DFT results

HSE06 gives an isolated sheet of TiSnS₂Se₂ (lattice parameters set to HfSnS₂Se₂ values) (remark: doubtful: this k-mesh is coarse for a metal) a workfunction of 6.21 eV.
RPBE gives an isolated sheet of HfWS₂Se₂ a workfunction of 4.94 eV.
PBE gives an isolated sheet of NbSn₃S₈ (niobium tin sulfide) (biaxially strained in plane by -0.5%) a workfunction of 5.86 eV.
BLYP gives an isolated sheet of AgGaSSe (lattice parameters set to InGaSSe values) (remark: doubtful) a workfunction of 5.18 eV.
PBE gives an isolated sheet of HfZrTaSe₆ (hafnium zirconium tantalum selenide) a workfunction of 4.99 eV.
LDA gives a sheet of Mo2ReS5Se (+1.6% biaxial strain in its plane) (remark: doubtful) a workfunction of 4.37 eV.
PBE predicts that a sheet of SnHgSe2 (remark: doubtful) has a workfunction of 4.52 eV.
WC predicts that a sheet of SnZrS2Te2 (remark: doubtful) has a workfunction of 4.99 eV.
HSE03 gives an isolated sheet of GeSc₂Te₄ (remark: doubtful: the k-mesh, or the interpolation on it, may be too coarse) a workfunction of 4.84 eV.
PBE gives a sheet of HfSeTe (on the lattice of MoSeTe) a workfunction of 4.35 eV.
revPBE gives a sheet of SnSSe (on the lattice of WSSe) (remark: doubtful) a workfunction of 5.36 eV.
LDA gives an isolated sheet of ordered PtSe₀.₅Te₀.₅ (remark: doubtful) a workfunction of 4.65 eV.
PBEsol predicts that an isolated sheet of CdSiSeTe₂ (uniaxially strained in-plane by +0.5%, normal to a shortest lattice vector) (remark: doubtful) has a workfunction of 4.75 eV.
PBE predicts that a sheet of PdTaNbS6 has a workfunction of 5.49 eV.
PBEsol predicts that an isolated sheet of NbWS₂Te₂ (remark: doubtful) has a workfunction of 4.87 eV.
PBE predicts that an isolated sheet of ordered ReS₀.₅Se₁.₅ (lattice parameters set to W₂SSe₃ values) (remark: doubtful) has a workfunction of 4.57 eV.
HSE06 gives an isolated sheet of MoSnS₄ (molybdenum tin sulfide) (remark: doubtful: this k-mesh is coarse for a metal) a workfunction of 6.01 eV.
PBEsol predicts that an isolated sheet of FeCl₂ (iron chloride) (lattice parameters set to FeBr₂ values) has a workfunction of 5.51 eV.
r²SCAN+D3(BJ) gives an isolated sheet of SbGaSe₂Te a workfunction of 5.50 eV.
PBE predicts that a sheet of NbMoSe2Te2 (remark: doubtful) has a workfunction of 5.10 eV.
PBEsol predicts that an isolated sheet of NbSSe (remark: doubtful) has a workfunction of 5.88 eV.
PBE predicts that a sheet of V2S3Se (on the lattice of Sn2S3Se) has a workfunction of 5.58 eV.
r²SCAN gives a sheet of Au2Te2S a workfunction of 4.90 eV.
PBE gives an isolated sheet of VAsBr (biaxially strained in plane by +1%) (remark: doubtful) a workfunction of 3.97 eV.